vdW-DF-cx predicts that orthorhombic ordered In0.5Ga0.5P0.5As0.5 (Pmm2, orthorhombic) (remark: doubtful: the gap is so narrow that the bands may be crossed or inverted) has a calculated Eg (direct) of 0.020 eV. SCAN predicts that cubic ordered BaZr0.5Ti0.5O3 (Fm-3m, cubic) has a calculated Eg (direct) of 2.780 eV. GW (G0W0@PBEsol) predicts that trigonal Y3Sc2InN6 (P3m1, trigonal) has a calculated Eg (direct) of 1.837 eV. GGA-PBE gives rutile-type NiF2 a calculated Eg (direct) of 1.441 eV. Experiment gives it a band gap of 9.0 eV. HSE06@PBE predicts that orthorhombic Cd2HgS3 (Imm2, orthorhombic) (-0.75% (001) biaxial strain) has a calculated Eg (direct) of 1.446 eV. r2SCAN+D3(BJ) gives Ge4SSe7 (C2) (+0.5% biaxial strain in the (010) plane) a calculated Eg (direct) of 2.317 eV. GGA-PBE gives tetragonal LaLuAl2O6 (I-42m, tetragonal) a calculated Eg (direct) of 3.881 eV. GGA-PBEsol gives rhombohedral ordered ZnS0.8Se0.2 (R3m, rhombohedral) (+2% uniaxial deformation along [0001], cell otherwise fixed) a calculated Eg (direct) of 1.395 eV. HSE predicts that a 2D sheet of GaTe (+3% in-plane uniaxial strain perpendicular to the shortest lattice vector) has a calculated Eg (direct) of 2.457 eV. WC gives monoclinic Ag2CO3 a calculated Eg (direct) of 1.190 eV. r2SCAN0 gives rhombohedral Bi2SeTe2 (R3m, rhombohedral) a calculated Eg (direct) of 1.485 eV. Experimentally, Bi2SeTe2 (R-3m) has a band gap of 0.29 eV (maximum of Bi2Te3-Bi2Se3 alloy series, near this composition). GW (G0W0@PBE) predicts that trigonal ordered MoS1.5Se0.5 (P3m1, trigonal) (remark: doubtful) has a calculated Eg (direct) of 1.828 eV.